Computed values

C1b MnAuSn(311) surface
functional: r2SCAN
surface energy: 1.1 J/m2

NiS3O9 (Cc), (001) surface
functional: r²SCAN+U
remark: may be polar
surface energy: 0.4 J/m2

LiGeTe2 (P-1), (10-1) surface
functional: r2SCAN
surface energy: 0.2 J/m2

cubic Sr2Si (Fm-3m), (110) surface
functional: r2SCAN
surface energy: 0.6 J/m2

CrCo3(0001) surface (P-6m2, no. 187)
functional: r2SCAN
surface energy: 2.2 J/m2

La3Pd2In3(11-20) surface (P-62m, no. 189)
functional: r2SCAN
surface energy: 1.0 J/m2

Sr2SiS4 (P21), (011) surface
functional: r2SCAN
surface energy: 0.3 J/m2

Ag2HgGeTe4(213) surface (I-4, no. 82)
functional: r2SCAN
surface energy: 0.3 J/m2

GaAl2P3(13-3) surface (Cc, no. 9)
functional: r²SCAN+rVV10
surface energy: 1.1 J/m2

CsZnI3 (Cmc21), (221) surface
functional: r²SCAN+rVV10
surface energy: 0.2 J/m2

InIr2O6(110) surface (P2_1/m, no. 11)
functional: r2SCAN
remark: may be polar
surface energy: 1.4 J/m2

Co2Al(01-12) surface (P-3m1, no. 164)
functional: r2SCAN
surface energy: 2.2 J/m2

Ir5In2Sn5(001) surface (I4mm, no. 107)
functional: r2SCAN
surface energy: 1.2 J/m2

MgIrIn5(201) surface (P4/mmm, no. 123)
functional: r2SCAN
surface energy: 0.6 J/m2

neodymium dioxycarbonate (Nd2O2(CO3)) (Cmcm, no. 63), (110) surface plane
functional: r2SCAN
surface energy: 0.7 J/m2

NiSb2O4 (P42/mbc), (110) surface
functional: r²SCAN+U
surface energy: 0.3 J/m2